DFT results

Within rev-vdW-DF2, the band of the antisymmetric Ru-S stretch of S bonded to C and three Ru (one mode per cell) at the reacting site after the step EtSH → SEt* + H* (EtSH dissociates at a bond to H) on bare Ru(0001) (1.0 nm² cell) (remark: not checked against measurements; the product may have lower forms) is found to have an IR intensity per cell from the dynamic dipole normal to the surface of 0.0 km/mol.
a short-circuited Ru(0001)/Hf0.5Zr0.5O2(111)/Ru(0001) capacitor with a polar Pca2_1 film (6 cation planes thick, ordered alloy, hcp Ru strained to fit the film, abrupt single-domain model, polarization counted from cubic fluorite, with Al in place of all the outermost cations and 1/2 O removed for each outermost cation at its top interface) was studied in r²SCAN+rVV10 (remark: not checked against measurements; such voltages were far off in lab checks, mostly with the wrong sign), where its V_bi at D = 0 (top electron barrier minus bottom) equals -0.01 V.
wurtzite AlN with B on 8.33% of the cation sites ((0001) film at -3% biaxial strain, one quasi-random Al44B4N48 cell, uniform polarization reversal through the layered hexagonal structure) was studied in r²SCAN+rVV10, where its c-axis spontaneous polarization, half the polarization change on switching equals 153.3 μC/cm2, its anion switching displacement relative to the cations (mean) equals 1.255 Å and its effective anion charge averaged over the switching path equals -2.90 e.
Within r2SCAN, a Zn atom (neighbours O at 1.96, 1.98, 2.02 and 2.02 Å; nearest metal Zn at 3.08 Å; 4.09 Å from the defect) at an O vacancy holding one H (charge 0; as H on metal; the missing O was bonded to 2 In and 1 Ga; nearest metals Ga at 1.8 Å, In at 2.0 Å, In at 3.0 Å, Zn at 3.1 Å and In at 3.8 Å) in a-InGaZnO4 at a low density of 4.75 g/cm³ (remark: a learned potential made the glass; this form is never the stable one in HSE06) is found to have an integrated s spin density within the atom's PAW sphere of 0.001 electrons, an α minus β p-electron population in the atom's PAW sphere of 0.003 electrons and an atomic d spin population ρ_d within the PAW radius of 0.006 electrons.
The reaction O(surface) + 2 HBr(g) → 2 Br(surface) + H2O(g) on initially clean w-ZnO(10-10) after exchanging 6.0 O per nm² for 2 Br each (periodic surface cell, 1.34 nm² in area) was studied in rev-vdW-DF2//r²SCAN+rVV10 (remark: not checked against measurements), where its ΔE_r averaged over coverage from 0 to this value equals -2.04 eV and its average reaction energy from 4.5 per nm² to this coverage equals -1.27 eV.
Within scalar-relativistic r²SCAN, an isolated neutral Zn–Ge atom pair (pair energy minus the sum of the isolated-atom energies, lowest state found) (remark: not checked against measurements) is found to have a V(r = 0.6 Å) of 835.1 eV, a V(r = 0.7 Å) of 483.4 eV, a V(r = 0.8 Å) of 289.8 eV, a V(r = 0.9 Å) of 170.7 eV, a V(r = 1 Å) of 101.4 eV and a V(r = 1.1 Å) of 62.10 eV.
Within a collision-limit estimate on PBE0-D3(BJ), the gas-phase reaction B(CH2SiMe3)Cl2 → BCl2 + CH2SiMe3 (remark: not checked against measurements) is found to have a log10 k_∞ (s⁻¹), upper bound, 200 °C of -28.5, a log10 k_∞ (s⁻¹), upper bound, 300 °C of -20.0 and a log10 k_∞ (s⁻¹), upper bound, 400 °C of -14.0.
Within LDA on rescaled PBEsol geometries, a (110)-oriented surface of CoSi2 (CaF2 type, unreconstructed, vicinal of (111), intact Si-Co-Si terrace layer, 2nd lowest-energy edge (PBEsol, midpoint μ), min. CN = 3 at Si, ΔN_Si = +1 per period vs. bulk + terraces) (remark: not checked against measurements) is found to have a workfunction of 5.08 eV.
Within ωB97M-V/C-PCM//B3LYP-D4, HF2⁻ attack on a SiH(GeH3)F-GeH3 cluster representing SiGe with Si–Ge bond rupture in aqueous medium (explicit solvation by 3 further H2O, 1 mol dm⁻³ etchant, by an associative mechanism) (remark: this method missed its lab check; rough, as its top isn't a saddle; B3LYP-D4 and ωB97M-V disagree, so the saddle may be misplaced; ωB97M-V's barriers for Ge and SiGe are far above those from measured etch rates) is found to have a Gibbs free energy barrier at 25 °C (largest rise from the reactants or any preceding minimum) of 49.7 kJ/mol and a log10 of the reaction rate per bond in 1/s from the Eyring equation at 25 °C with 1 M etchant of 4.1.
Within ωB97M-V/SMD//B3LYP-D4, the first intermediate in the aqueous cleavage of the Si-O bond of Si(OSi(OH)3)F2-OSi(OH)3 (a cluster model of SiO2) by F⁻ (3 further explicit waters, etchant at 1 mol/L, associative path; at this point: adduct) is found to have a Si-O Wiberg bond order (bond to the leaving group) of 0.68, an IAO partial charge of the central Si of 2.01 e and an IAO charge q(O) of the leaving atom of -1.02 e.
Within r²SCAN on HSE06 geometries, a B-for-C substitution (B_C) in 3C-SiC (F-43m, cubic) (3C polytype, charge +1, spin 1, about C3v symmetry, nucleus: C with 4 Si at 1.88 to 1.89 Å, 6.16 Å from the atom with the most spin, mean of 6 alike) (remark: the ground state is unsure) is found to have a Voronoi spin population of the atom of 0.020 electrons.
Within HSE06, a Re-for-Mo substitution (Re_Mo) in 2H-MoSe2 is found to have a PL FWHM (300 K, hole capture, initial charge 0) of 0.24 eV.
A free-standing 0.7 nm thick (110) film of Ta (Im-3m) (3 atomic layers) was studied in RPBE on rescaled r²SCAN geometries, where its DOS at E_F equals 1.39 states/(eV atom).
Within r²SCAN (VASP), Ir_Al at the (111) CTB in Al (Fm-3m, cubic) (remark: this method missed its lab check) is found to have a Δγ per 1% of sites (dilute random solution estimate) of 7.4 mJ/m².
Within r2SCAN, Cl segregant at the N-terminated Ir(111)/TiN(111) coincidence interface (most stable interstitial site, 1.02 nm² per solute atom, 16:13 coincidence of surface unit cells, 13.9° in-plane rotation, strain in TiN of 0.8% and 0.8%) (remark: not checked against measurements; an idealized interface, with no sites tried inside the TiN) is found to have a dopant or impurity segregation energy, bulk Ir substitutional site as zero (negative if trapped) of -3.11 eV.
an excess Mo atom in non-crystalline HfSiO4 (charge state +3, E_F at midgap, averaged over the lowest-energy site of each cell) was studied in HSE06 on r²SCAN geometries (remark: not checked against measurements; a learned potential made the glass), where its solution energy relative to a free molybdenum atom equals -3.89 eV.
Within r²SCAN ΔSCF on r²SCAN+rVV10 geometries, a Cl atom (bonded to Hf of the surface; accepting an H bond from O) of reacted HCl (split into Cl (on Hf) and H (on O)) on pristine monoclinic HfO2(001) (θ = 0.95 nm⁻²) (remark: not checked against measurements; the surface is metastable, as it has a lower form; other products may be lower) is found to have a chemical shift ΔE_b of the chlorine 2p3/2 binding energy relative to chlorine bonded to hydrogen in HCl vapour of -2.95 eV, an initial-state component of the Cl 2p3/2 binding energy shift with respect to Cl bound to H in gaseous HCl of -0.41 eV and a final-state effect on the Cl 2p3/2 core-electron binding energy shift from Cl bonded to H in gaseous HCl of -2.54 eV.
the aqueous reaction NH3 + Si(OH)2(OSiH3)2 → Si(OH)2(NH2)(OSiH3) + SiH3(OH) (undissociated molecules at 1 mol/L in pure water, no explicit solvent) was studied in ωB97M-V/C-PCM//B3LYP-D4 (remark: checked against only a few measurements), where its reaction free energy at 25 °C equals 56.2 kJ/mol.
the gas-phase dissociative ionization e⁻ + GaCl2(NEt2) → GaCl2 + NEt2⁺ (rearranged) + 2 e⁻ was studied in ωB97M-V//ωB97X-D3(BJ) (remark: not checked against measurements), where its thermochemical onset at 0 K equals 8.20 eV.
An F atom (bonded to 2 Al of the surface) of reacted SF6 (split into F3S (on Ru), 2 × F (on Al and Ru) and F (on Al)) on clean RuAl(110) surface (θ = 1.00 nm⁻²) was studied in PBEsol ΔSCF on r²SCAN+rVV10 geometries (remark: not checked against measurements; other products may be lower), where its F 1s core-electron binding energy shift (ΔCEBE) relative to F bound to S in an isolated SF6 molecule once the adsorbate-free substrate's work function is added equals -5.19 eV.
Within r²SCAN with semicore states, an O atom (bonded to 2 In and 2 Zn at 2.04 to 2.13 Å) (the lower in coupling of 2 such) in non-crystalline In-Zn oxide of metal composition In:Zn = 1:2 (pristine, quenched model 2) (remark: such values missed their lab check; a learned potential made the glass) is found to have a C_Q(¹⁷O) of 0.80 MHz.
the previously adsorbate-free (10-10) face of GaN loaded with 9.1 HF per square nanometer (periodic surface cell, 0.99 nm² in area) was studied in r²SCAN+rVV10 (remark: a rebuilt layer, which a real surface needn't reach), where its mean net Bader charge before modification, lifted surface N atoms bonded to 4 added H atoms equals -1.59 e and its Bader charge after modification (mean), lifted surface N bonded to 4 added H equals -1.14 e.
A vacancy on N's site in wurtzite AlN (P63mc) (charge +1, no free-carrier scattering, 1e20 defects/cm³, averaged over directions) was studied in PBEsol (partly with r²SCAN force constants) + T-matrix and Boltzmann transport (remark: the same calculation in r2SCAN missed its lab check on dopants that give free carriers; the defect's scattering is probably a little low; a lower structure may have been missed; this charge state may not be the stable one), where its thermal conductivity (lattice part, 200 K) equals 260 W/m·K, its thermal conductivity (lattice part, 400 K) equals 126 W/m·K and its thermal conductivity (lattice part, 600 K) equals 86.0 W/m·K.
Within rev-vdW-DF2, the reaction Rh(CH2CHCH2)3(g) + 1/2 [Al(N(CH3)2)3]2(g) → RhAl(s) + 3 CH3CHCH2(g) + 3 HCN(g) + 3 CH4(g) (remark: this method missed its lab check, putting depositions too far uphill) is found to have a reaction energy without zero-point or thermal corrections of 1.53 eV, a Gibbs reaction energy at 200 °C, all gases at 1 bar each of -4.87 eV, a Gibbs reaction energy at 300 °C, all gases at 1 bar each of -6.07 eV and a Gibbs reaction energy at 400 °C, all gases at 1 bar each of -7.27 eV.